Simulation summary

Crystal  System  Functional  Remark  Result
hydroxylated rutile SnO2(110) carrying 4.7 terminal OH per nm² and 4.7 bridging OH per nm²  MoOCl4 adsorbed, 1.29 nm² cell, gas at 10 Pa  transition-state theory on optB88-vdW//r2SCAN+rVV10  not checked against measurements; a lower, reacted state exists; includes a surface proton's move; sensitive to the slab's thickness  log10(θ) at adsorption-desorption equilibrium for the intact molecule, 250 °C, reactions ignored -2.9
bare W(110)  HfCl4 adsorbed on a full inhibitor layer of (tert-butyl)(dimethylamino)dimethylsilane (bound by SiMe2(tBu)(NMe2) → SiC8H20N* + ½ H2; 2.0 per nm²), less one molecule per cell,, 1.48 nm² cell  transition-state theory on rev-vdW-DF2//r2SCAN+rVV10  not checked against measurements; with estimated vibrations  k_B T² d ln k_des/dT for molecular desorption at 250 °C 2.94 eV; log10 k_des (k_des in s⁻¹) for desorption of the intact molecule at 150 °C -16.8; log10 k_des (k_des in s⁻¹) for desorption of the intact molecule at 250 °C -10.0; log10 k_des (k_des in s⁻¹) for desorption of the intact molecule at 350 °C -5.5
a-Al2O3 with a surface OH coverage of 7.2 per nm²  reaction O-H* + Ru(acac)2(CO)2 → O-Ru(acac)(CO)2* + Hacac (Ru(acac)2(CO)2 = bis(acetylacetonato)dicarbonylruthenium), 2.22 nm² cell, gas at 10 Pa  transition-state theory on HSE06-D3(BJ)//r2SCAN+rVV10  r2SCAN+rVV10 missed its lab check on sticking probabilities; one patch of a glass that a learned potential made; the slab has a lower form  Arrhenius activation energy at 250 °C, relative to the adsorbed state 1.66 eV; decadic logarithm of the rate coefficient in s⁻¹ for reaction out of the adsorbed state at 250 °C -1.8; log10 of the reverse rate constant in s⁻¹ at 250 °C 7.1; base-10 logarithm of the reactive sticking coefficient, 250 °C -9.4
a-HfO2 with a surface OH coverage of 6.7 per nm²  reaction HfCl4 → HfCl3* + Cl* at a full inhibitor layer of dichlorodimethylsilane (bound by SiMe2Cl2 + H* → SiC2H6Cl* + HCl; 3.3 per nm²), 1.19 nm² cell  ωB97M-V//r2SCAN+rVV10  not checked against measurements; one patch of a glass that a learned potential made  ΔE_rxn (separated reactants → adsorbed products) 0.26 eV
pristine TiN(100)  reaction Ru(chd)(CO)3 → Ru(chd)(CO)2* + CO* (Ru(chd)(CO)3 = tricarbonyl(1,3-cyclohexadiene)ruthenium) at a full inhibitor layer of ethanol (bound by EtOH → C2H5O* + ½ H2; 6.7 per nm²), less one molecule per cell,, 1.78 nm² cell, gas at 10 Pa  transition-state theory on optB88-vdW//r2SCAN+rVV10  not checked against measurements; an unconfirmed saddle; the product can fall back, so it assumes a further step that takes 1 s; with estimated vibrations  log10 of the site-normalised net rate (s⁻¹) at 150 °C, parallel reactions not considered -22.4; log10 of the site-normalised net rate (s⁻¹) at 250 °C, parallel reactions not considered -21.1; log10 of the site-normalised net rate (s⁻¹) at 350 °C, parallel reactions not considered -20.1
bare Cu(111) surface  dicarbonyl(cyclopentadienyl)cobalt adsorbed on a full inhibitor layer of aniline (bound by aniline → C6H6N* + ½ H2; 5.4 per nm²), less one molecule per cell,, 1.48 nm² cell  r2SCAN+rVV10  not checked against measurements  non-dissociative adsorption energy (negative if bound) -0.45 eV
Si(100)-(2×1) surface with one NH2 and one H per dimer and all NH2 groups aligned on one side of the row  (cyclopentadienyl)tris(dimethylamido)hafnium adsorbed, 1.18 nm² cell  optB88-vdW//r2SCAN+rVV10  not checked against measurements  non-dissociative adsorption energy (negative if bound) -0.92 eV
hydroxylated monoclinic ZrO2(-111), with 4.5 bridging OH per nm²  reaction O-H* + MoO2(acac)2 → O-MoO2(acac)* + Hacac (MoO2(acac)2 = bis(acetylacetonato)dioxomolybdenum), 1.33 nm² cell  r2SCAN+rVV10  not checked against measurements  ΔE_rxn (separated reactants → adsorbed products) -2.84 eV; reaction energy between isolated reactants and isolated products -1.94 eV; desorption energy of the gaseous by-product 0.90 eV
Si0.5Ge0.5(100) with OH on each dimer's Si and H on its Ge, on alternate sides of the row  reaction Ru(tmm)(CO)3 → Ru(tmm)(CO)2* + CO (Ru(tmm)(CO)3 = tricarbonyl(trimethylenemethane)ruthenium) at a full inhibitor layer of (dimethylamino)trimethylsilane (bound by SiMe3(NMe2) + H* → SiC3H9* + C2H7N; 3.3 per nm²), less one molecule per cell,, 1.22 nm² cell, gas at 10 Pa  transition-state theory on r2SCAN+rVV10  not checked against measurements; a spectator ligand has slipped on or left its metal; from a constrained structure, not a true saddle; one random arrangement of the alloy; the constraint may raise the top; the true top may be higher; with estimated vibrations  Arrhenius activation energy at 250 °C, relative to the adsorbed state 2.02 eV; log10(A / s⁻¹) for the reaction from the adsorbed state at 250 °C 12.0; decadic logarithm of the rate coefficient in s⁻¹ for reaction out of the adsorbed state at 250 °C -7.4; base-10 logarithm of the reactive sticking coefficient, 250 °C -20.6
amorphous Si3N4 with 4.3×10¹⁴ cm⁻² NH2 and 4.3×10¹⁴ cm⁻² NH  reaction N-H* + Cu(dmap)2 → N-Cu(dmap)* + Hdmap (Cu(dmap)2 = bis(1-dimethylamino-2-propoxo)copper), 2.33 nm² cell, gas at 10 Pa  transition-state theory on HSE06-D3(BJ)//r2SCAN+rVV10  r2SCAN+rVV10 missed its lab check on sticking probabilities; its edge-sharing tetrahedra may be unusually reactive; one patch of a glass that a learned potential made; the slab has a lower form  log10 of the site-normalised net rate (s⁻¹) at 150 °C, parallel reactions not considered 3.3; log10 of the site-normalised net rate (s⁻¹) at 250 °C, parallel reactions not considered 3.8; log10 of the site-normalised net rate (s⁻¹) at 350 °C, parallel reactions not considered 2.9; log10 of the site-normalised net rate (s⁻¹) at 450 °C, parallel reactions not considered 2.2
amorphous MoO3 with 4.1 OH per nm² (a model of molybdenum's native oxide)  reaction O-H* + Ru(EtCp)2 → O-Ru(EtCp)* + EtCpH (Ru(EtCp)2 = bis(ethylcyclopentadienyl)ruthenium) at a full inhibitor layer of butylphosphonic acid (bound by BuPO3H2 + OH* → PC4H10O3* + H2O; 3.4 per nm²), less one molecule per cell,, 1.46 nm² cell  optB88-vdW//r2SCAN+rVV10  not checked against measurements; one patch of a glass that a learned potential made; the reference layer relaxed to a lower form  reaction energy between isolated reactants and isolated products 0.55 eV
disordered RuO2 layer on Ru(0001), with 3.8 OH per nm² (a model of ruthenium's native oxide)  reaction O-H* + MoO2Br2 → O-MoO2Br* + HBr, 1.57 nm² cell, gas at 10 Pa  transition-state theory on rev-vdW-DF2//r2SCAN+rVV10  this method missed its lab check on sticking probabilities; its electronic state is in doubt; one patch of a glass that a learned potential made  base-10 logarithm of the reactive sticking coefficient, 250 °C 0.0
a-SiO2 with a surface OH coverage of 4.1 per nm²  tris(tert-butoxy)(hydroxy)silane adsorbed on a full inhibitor layer of (dimethylamino)trimethylsilane (bound by SiMe3(NMe2) + H* → SiC3H9* + C2H7N; 2.8 per nm²), 1.45 nm² cell  rev-vdW-DF2//r2SCAN+rVV10  not checked against measurements; one patch of a glass that a learned potential made; the slab has a lower form  non-dissociative adsorption energy (negative if bound) -0.68 eV
pristine TiC(100)  reaction Mo(CO)6 → Mo(CO)5* + CO*, 1.21 nm² cell  optB88-vdW//r2SCAN+rVV10  r2SCAN+rVV10 missed its lab check on barriers; the saddle may be that of another motion  energy barrier with respect to the adsorbed state 0.63 eV; energy of the transition state with respect to the separated reactants -0.56 eV
bare Mo(110)  Mo(CO)6 adsorbed on a full inhibitor layer of butyltrihydroxysilane (bound by Si(nBu)(OH)3 → SiC4H11O3* + ½ H2; 5.2 per nm²), 1.54 nm² cell, gas at 10 Pa  transition-state theory on optB88-vdW//r2SCAN+rVV10  not checked against measurements; the reference layer relaxed to a lower form; with estimated vibrations  log10(θ) at adsorption-desorption equilibrium for the intact molecule, 250 °C, reactions ignored -8.2
bare Co(0001) surface  reaction Ru(chd)(CO)3 → Ru(CO)3* + chd* (Ru(chd)(CO)3 = tricarbonyl(1,3-cyclohexadiene)ruthenium), 0.84 nm² cell  RPBE//r2SCAN+rVV10  r2SCAN+rVV10 missed its lab check on barriers; from a constrained structure, not a true saddle  energy barrier with respect to the adsorbed state 1.09 eV; energy of the transition state with respect to the separated reactants 1.12 eV
H-passivated 4H-SiC(0001) with one H atom per top-layer Si  bis(ethylbenzene)molybdenum adsorbed, 0.98 nm² cell  transition-state theory on r2SCAN+rVV10  not checked against measurements; a structure isn't fully relaxed; crowded by its periodic images; on the hexagonally stacked one of this polytype's two terraces  k_B T² d ln k_des/dT for molecular desorption at 250 °C 0.63 eV; lg(A/s⁻¹) for desorption of the undissociated molecule, T = 250 °C 17.7; log10 k_des (k_des in s⁻¹) for desorption of the intact molecule at 150 °C 10.1; log10 k_des (k_des in s⁻¹) for desorption of the intact molecule at 250 °C 11.6; log10 k_des (k_des in s⁻¹) for desorption of the intact molecule at 350 °C 12.6
bare Ta(110)  reaction MoCl5 → MoCl4* + Cl* at a full inhibitor layer of aniline (bound by aniline → C6H6N* + ½ H2; 2.4 per nm²), less one molecule per cell,, 1.23 nm² cell, gas at 10 Pa  transition-state theory on optB88-vdW//r2SCAN+rVV10  not checked against measurements; its electronic state is in doubt; the product can fall back, so it assumes a further step that takes 1 s; with estimated vibrations  log10 of the site-normalised net rate (s⁻¹) at 250 °C, parallel reactions not considered -2.0; log10 of the site-normalised net rate (s⁻¹) at 400 °C, parallel reactions not considered -1.6; log10 of the site-normalised net rate (s⁻¹) at 550 °C, parallel reactions not considered -1.3
bare Ru(0001) surface  reaction Ru(acac)3 → Ru(acac)2* + acac* (Ru(acac)3 = tris(acetylacetonato)ruthenium) at a full inhibitor layer of aniline (bound by aniline → C6H6N* + ½ H2; 1.9 per nm²), less one molecule per cell,, 1.57 nm² cell, gas at 10 Pa  transition-state theory on rev-vdW-DF2//r2SCAN+rVV10  not checked against measurements; with estimated vibrations  Arrhenius activation energy at 250 °C, relative to the adsorbed state 0.94 eV; decadic logarithm of the rate coefficient in s⁻¹ for reaction out of the adsorbed state at 250 °C 4.0; lg(r_f / s⁻¹) per site, reverse reaction excluded, T = 250 °C 3.7
hexagonal-phase La2O3(0001) hydroxylated to 10.0 OH groups/nm²  reaction O-H* + HfCp(NMe2)3 → O-Hf(C5H5)(NMe2)2* + HNMe2 (HfCp(NMe2)3 = (cyclopentadienyl)tris(dimethylamido)hafnium), 1.20 nm² cell  r2SCAN+rVV10  the slab has a lower form; the surface has many forms, and lower ones may exist  length of the new Hf-O bond in the product 1.91 Å
a-InGaZnO4 with a surface OH coverage of 6.9 per nm²  reaction Ru(dmbd)(CO)3 → Ru(dmbd)(CO)2* + CO (Ru(dmbd)(CO)3 = tricarbonyl(2,3-dimethylbutadiene)ruthenium), 1.16 nm² cell, gas at 10 Pa  transition-state theory on r2SCAN+rVV10  this method missed its lab check on sticking probabilities; one patch of a glass that a learned potential made; the slab has a lower form  log10 of the site-normalised net rate (s⁻¹) at 150 °C, parallel reactions not considered -8.8; log10 of the site-normalised net rate (s⁻¹) at 250 °C, parallel reactions not considered -7.4; log10 of the site-normalised net rate (s⁻¹) at 350 °C, parallel reactions not considered -6.5; log10 of the site-normalised net rate (s⁻¹) at 450 °C, parallel reactions not considered -5.7
amorphous Ta2O5 with 4.7 OH per nm², carrying the product of Ru(PhEt)(Et-chd) → RuC8H12* + C8H10* (and then C8H10 leaves to the gas)  H2 adsorbed, 1.27 nm² cell  optB88-vdW//r2SCAN+rVV10  not checked against measurements; includes a rearrangement of the surface; one patch of a glass that a learned potential made; the precursor's own reaction is doubtful; the slab has a lower form  non-dissociative adsorption energy (negative if bound) -0.17 eV
uncovered cubic TaN(100) in a distorted form  reaction hexyne → C6H9* + H* (by C-H scission, with the H going to the surface's N; hexyne = 3-hexyne), 1.54 nm² cell, gas at 10 Pa  transition-state theory on r2SCAN+rVV10  this method missed its lab check on sticking probabilities; a structure isn't fully relaxed; other bonds change too; the ideal slab's distortion is peculiar to this cell; the product can fall back, so it assumes a further step that takes 1 s; with estimated vibrations  log10 of the site-normalised net rate (s⁻¹) at 150 °C, parallel reactions not considered -3.5; log10 of the site-normalised net rate (s⁻¹) at 250 °C, parallel reactions not considered -2.5; log10 of the site-normalised net rate (s⁻¹) at 350 °C, parallel reactions not considered -2.4; log10 of the site-normalised net rate (s⁻¹) at 450 °C, parallel reactions not considered -2.2
bare Pt(111) surface  reaction C6H17N2Si* → CH2* + C5H15N2Si* at a full inhibitor layer of bis(dimethylamino)dimethylsilane (bound by SiMe2(NMe2)2 → SiC6H17N2* + ½ H2; 1.2 per nm²), 1.67 nm² cell  r2SCAN+rVV10  this method missed its lab check on layers' densities and losses; the products may lie far above their lowest places  reaction energy ΔE, products in the adsorbed state -0.03 eV
wurtzite-type CoO(0001) surface with a bridging OH coverage of 5.7 nm⁻² (model of the native oxide of Co)  MoO2Cl2 adsorbed on a full inhibitor layer of aniline (bound by aniline + OH* → C6H6N* + H2O; 3.6 per nm²), less one molecule per cell,, 1.40 nm² cell  transition-state theory on rev-vdW-DF2//r2SCAN+rVV10  not checked against measurements; this method nearly closes the oxide's gap; with estimated vibrations  k_B T² d ln k_des/dT for molecular desorption at 400 °C 1.92 eV; log10 k_des (k_des in s⁻¹) for desorption of the intact molecule at 250 °C -0.8; log10 k_des (k_des in s⁻¹) for desorption of the intact molecule at 400 °C 3.3; log10 k_des (k_des in s⁻¹) for desorption of the intact molecule at 550 °C 5.9